With r2SCAN shifted to the HSE06 gap + spin-orbit coupling, we obtain for CsRbPbBr4 (space group I4mm) a refractive index at 589 nm (across c) of 2.13 and a refractive index at 589 nm (along c) of 1.96.
Calculations on C13H9N4S3 (space group P-1) with r2SCAN+rVV10 shifted to the HSE06 gap yield a refractive index at 589 nm (at 12° from c) of 1.10, a refractive index at 589 nm (at 4° from a) of 1.54 and a refractive index at 589 nm (at 22° from b) of 2.38.
With r2SCAN+rVV10 shifted to the HSE06 gap, we obtain for ordered GeBr1.5Cl0.5 (space group C2/m) a refractive index at 589 nm (at 9° from a) of 2.24, a refractive index at 589 nm (nearly perpendicular to the ab plane) of 2.42 and a refractive index at 589 nm (along b) of 2.47.
With r2SCAN shifted to the HSE06 gap, we obtain for TlSn(SO4)2 (space group R-3) a refractive index at 589 nm (across c) of 1.87 and a refractive index at 589 nm (along c) of 1.88.
With r2SCAN+U shifted to the HSE06 gap, we obtain for BaMnP2O7 (space group P-1) a refractive index at 589 nm (at 28° from b) of 1.69, a refractive index at 589 nm (at 13° from c) of 1.69 and a refractive index at 589 nm (at 35° from a) of 1.70.
Calculations on Rb5NpS6 (space group C2/m) with r2SCAN+rVV10 shifted to the HSE06 gap yield a refractive index at 589 nm (at 29° from a) of 2.58, a refractive index at 589 nm (along b) of 2.60 and a refractive index at 589 nm (at 49° from c) of 2.63.
With r2SCAN+U shifted to the HSE06 gap, we obtain for Ca2HfWO6 (space group P2_1/c) a refractive index at 589 nm (at 23° from c) of 2.05, a refractive index at 589 nm (at 12° from a) of 2.12 and a refractive index at 589 nm (along b) of 2.16.
Calculations on C8H14F3PS (space group P-1) with r2SCAN+rVV10 shifted to the HSE06 gap yield a refractive index at 589 nm (at 13° from b) of 1.61, a refractive index at 589 nm (nearly perpendicular to the ab plane) of 1.68 and a refractive index at 589 nm (at 13° from a) of 1.75.
With r2SCAN+rVV10 shifted to the HSE06 gap, we obtain for KAgYBr5 (space group C2/c) a refractive index at 589 nm (at 35° from a) of 1.85, a refractive index at 589 nm (at 53° from c) of 1.89 and a refractive index at 589 nm (along b) of 1.89.
With r2SCAN+rVV10 shifted to the HSE06 gap, we obtain for GaGeS3 (space group C2/m) a refractive index at 589 nm (at 20° from a) of 2.63, a refractive index at 589 nm (along b) of 2.74 and a refractive index at 589 nm (at 28° from c) of 2.75.
Calculations on Sc3Np(BO3)4 (space group C2) with r2SCAN shifted to the HSE06 gap yield a refractive index at 589 nm (at 45° from a) of 1.78, a refractive index at 589 nm (at 24° from c) of 1.84 and a refractive index at 589 nm (along b) of 1.85.
Calculations on Sr6As2PI3 (space group C2/m) with r2SCAN+rVV10 shifted to the HSE06 gap yield a refractive index at 589 nm (perpendicular to the ab plane) of 2.56, a refractive index at 589 nm (along b) of 2.62 and a refractive index at 589 nm (along a) of 2.62.
With r2SCAN+rVV10 shifted to the HSE06 gap, we obtain for AgInGa2Br8 (space group P-3) a refractive index at 589 nm (across c) of 2.05 and a refractive index at 589 nm (along c) of 2.03.
Calculations on Rb3Pm2AcSe6 (space group C2/m) with r2SCAN+rVV10 shifted to the HSE06 gap yield a refractive index at 589 nm (perpendicular to the ab plane) of 2.27, a refractive index at 589 nm (along b) of 2.42 and a refractive index at 589 nm (along a) of 2.42.
With r2SCAN shifted to the HSE06 gap, we obtain for MgAlIO6 (space group P-31c) a refractive index at 589 nm (across c) of 1.86 and a refractive index at 589 nm (along c) of 1.78.
Calculations on Cu2CdSiSe2S2 (space group C2) with r2SCAN shifted to the HSE06 gap yield a refractive index at 589 nm (at 15° from c) of 2.84, a refractive index at 589 nm (along b) of 2.86 and a refractive index at 589 nm (at 42° from a) of 2.95.
Calculations on Sr6MnIn(BO3)6 (space group P-1) with r2SCAN+U shifted to the HSE06 gap yield a refractive index at 589 nm (at 18° from c) of 1.73, a refractive index at 589 nm (at 31° from b) of 1.78 and a refractive index at 589 nm (at 52° from a) of 1.81.
With r2SCAN+rVV10 shifted to the HSE06 gap, we obtain for AcAgCl4 (space group C2/m) a refractive index at 589 nm (at 29° from a) of 1.85, a refractive index at 589 nm (along b) of 1.88 and a refractive index at 589 nm (at 39° from c) of 1.89.
With r2SCAN shifted to the HSE06 gap, we obtain for BaCaZr2O6 (space group Cmmm) a refractive index at 589 nm (along a) of 2.06, a refractive index at 589 nm (along b) of 2.04 and a refractive index at 589 nm (along c) of 2.06.
With r2SCAN+rVV10 shifted to the HSE06 gap, we obtain for borcarite Ca4Mg[B4O6(OH)6](CO3)2 a refractive index at 589 nm (at 46° from a) of 1.60, a refractive index at 589 nm (at 35° from c) of 1.67 and a refractive index at 589 nm (along b) of 1.68.
Calculations on TmMoO4F (space group P2_1/c) with r2SCAN shifted to the HSE06 gap yield a refractive index at 589 nm (at 25° from c) of 1.97, a refractive index at 589 nm (at 49° from a) of 2.02 and a refractive index at 589 nm (along b) of 2.04.
Calculations on Cs2Tl2Se3 (space group C2/m) with r2SCAN+rVV10 shifted to the HSE06 gap yield a refractive index at 589 nm (at 59° from a) of 0.24, a refractive index at 589 nm (at 25° from c) of 2.55 and a refractive index at 589 nm (along b) of 3.32.
Calculations on Zn2InRuO6 (space group C2/c) with r2SCAN shifted to the HSE06 gap yield a refractive index at 589 nm (at 25° from a) of 2.42, a refractive index at 589 nm (at 26° from b) of 2.43 and a refractive index at 589 nm (at 8° from c) of 2.78.
With r2SCAN shifted to the HSE06 gap, we obtain for BaTi3Nb4O17 (space group Cmcm) a refractive index at 589 nm (along a) of 2.30, a refractive index at 589 nm (along b) of 2.33 and a refractive index at 589 nm (along c) of 2.35.